DFT results

With r2SCAN, we obtain for the (100) face of orthorhombic ZrGe7O16 [#71] a surface formation energy of 1.0 J/m².

Calculations on the (001) surface of K2Ca(HF2)4 [P4/nnc] with r2SCAN yield a surface formation energy of 0.2 J/m².

With r2SCAN+rVV10, we obtain for the (321) face of tetragonal Tl2CdGeTe4 [#121] a surface formation energy of 0.4 J/m².

With r2SCAN, we obtain for the (001) surface of baddeleyite-type TiO2 [P21/c] a surface formation energy of 1.1 J/m². In experiments on TiO2 (rutile, P42/mnm), the mean surface energy is 2.2 J/m² (surface enthalpy).

Calculations on the (100) face of tetragonal Ca2Mg9Rh4 [#139] with r2SCAN yield a surface formation energy of 1.0 J/m².

With r2SCAN, we obtain for the (111) face of orthorhombic PdRuO4 [#65] a surface formation energy of 1.2 J/m².

With r2SCAN, we obtain for the (21-31) face of hexagonal ZrCu2Zn3 [#191] a surface formation energy of 1.7 J/m².

With r2SCAN, we obtain for the (101) face of tetragonal FeNiP [#129] a surface formation energy of 1.5 J/m².

With r2SCAN, we obtain for the (131) face of orthorhombic Cr5B6 [#65] a surface formation energy of 2.5 J/m².

Calculations on the (001) surface of Al5Si18C20PN4 [Pm] with r2SCAN (remark: may be polar) yield a surface formation energy of 3.4 J/m².

With PBEsol, we obtain for the (112) face of tetragonal LaCuSb2 [#129] a surface formation energy of 0.9 J/m².

With r2SCAN, we obtain for the (210) face of orthorhombic B4As3P [#31] a surface formation energy of 1.3 J/m².

With r2SCAN, we obtain for the (10-10) face of rhombohedral BaSiF6 [#166] a surface formation energy of 0.4 J/m².

Calculations on the (110) face of c-BN with r2SCAN+rVV10 yield a surface formation energy of 3.3 J/m².

With r2SCAN, we obtain for the (100) face of cubic Mg6Ta10C15 [#229] a surface formation energy of 1.4 J/m².

Calculations on the (100) surface of NaHfO(AsO4) [C2/c] with r2SCAN yield a surface formation energy of 0.7 J/m².